Computed values

Q: What does DD-PBE0 give for oxygen vacancy in amorphous InGaZnO4 (cooling rate 270 K/ps) (structure 1, 168 atoms per cell) (remark: a learned potential made the glass; not checked against measurements; corrected for the glass's own relaxation)?
A: The EC − ε(+2/0) with each charge state at its lowest-energy site is 0.19 eV.